Sr$_{2}$CoTeO$_{6}$ (space group P$\bar{1}$, triclinic)
functional: r2SCAN+U
electrons per atom (filled shells, Co 3d): 7.2
band centre from the valence band top (filled shells, Co 3d): -2.62 eV
electrons per atom (filled shells, Te 5s): 0.7
band centre from the valence band top (filled shells, Te 5s): -9.83 eV
electrons per atom (filled shells, Te 5p): 1.2
band centre from the valence band top (filled shells, Te 5p): -5.93 eV

ScTiRhIr intermetallic (space group F$\bar{4}$3m, cubic)
functional: r2SCAN meta-GGA
electrons per atom (filled shells, Sc 3d): 1.9
band centre from the Fermi level (filled shells, Sc 3d): -3.34 eV
electrons per atom (filled shells, Ti 3d): 2.7
band centre from the Fermi level (filled shells, Ti 3d): -2.93 eV
electrons per atom (filled shells, Rh 4d): 8.4
band centre from the Fermi level (filled shells, Rh 4d): -3.30 eV